Simulation summary

compound; space group; theory; result
yttrium manganese indium telluride YMnInTe3; Cmcm; r2SCAN+rVV10; "⟨q_Bader⟩(Y) 1.83 e; ⟨q_Bader⟩(Mn) 0.85 e; ⟨q_Bader⟩(In) 0.59 e; ⟨q_Bader⟩(Te) -1.09 e"
CaAg2As2; I4/mmm; DFT (r2SCAN); "⟨q_Bader⟩(Ca) 1.47 e; ⟨q_Bader⟩(Ag) 0.01 e; ⟨q_Bader⟩(As) -0.75 e"
CuCr4VSe8; F-43m; DFT (r2SCAN); "⟨q_Bader⟩(Cu) 0.48 e; ⟨q_Bader⟩(Cr) 1.26 e; ⟨q_Bader⟩(V) 1.38 e; ⟨q_Bader⟩(Se) -0.86 e"
orthorhombic copper(II) sulfide; -; DFT (r2SCAN); "⟨q_Bader⟩(Cu) 0.56 e; ⟨q_Bader⟩(S) -0.56 e"
ordered Ta0.75Nb0.25Mn2; P3m1; DFT (r2SCAN); "⟨q_Bader⟩(Ta) 0.57 e; ⟨q_Bader⟩(Nb) 0.69 e; ⟨q_Bader⟩(Mn) -0.30 e"
zirconium palladium germanide Zr3Pd4Ge4; Immm; DFT (r2SCAN); "⟨q_Bader⟩(Zr) 1.61 e; ⟨q_Bader⟩(Pd) -0.72 e; ⟨q_Bader⟩(Ge) -0.49 e"
intermetallic Y2Fe; C2/m; DFT (r2SCAN); "⟨q_Bader⟩(Y) 0.98 e; ⟨q_Bader⟩(Fe) -1.96 e"
calcium yttrium niobium oxide Ca2YNbO6; Pc; DFT (r2SCAN); "⟨q_Bader⟩(Ca) 1.58 e; ⟨q_Bader⟩(Y) 2.23 e; ⟨q_Bader⟩(Nb) 2.86 e; ⟨q_Bader⟩(O) -1.38 e"
titanium nickel silicide Ti3Ni2Si3; Cmcm; DFT (r2SCAN); "⟨q_Bader⟩(Ti) 1.34 e; ⟨q_Bader⟩(Ni) -0.93 e; ⟨q_Bader⟩(Si) -0.72 e"
FHfRbSe2; P2_1/m; r2SCAN+rVV10; "⟨q_Bader⟩(Rb) 0.85 e; ⟨q_Bader⟩(Hf) 2.28 e; ⟨q_Bader⟩(Se) -1.18 e; ⟨q_Bader⟩(F) -0.78 e"
zirconium platinum silicide Zr2Pt3Si4; Cmce; DFT (r2SCAN); "⟨q_Bader⟩(Zr) 1.52 e; ⟨q_Bader⟩(Pt) -1.68 e; ⟨q_Bader⟩(Si) 0.50 e"
C4H13Na5O16P2; C2/c; r2SCAN+rVV10; "⟨q_Bader⟩(Na) 0.90 e; ⟨q_Bader⟩(H) 0.46 e; ⟨q_Bader⟩(C) 1.10 e; ⟨q_Bader⟩(P) 3.86 e; ⟨q_Bader⟩(O) -1.41 e"